## Hf2N2Se (space group Immm), (010) surface, 12.3 Å film
HISS results
theoretical direct band gap: 3.865 eV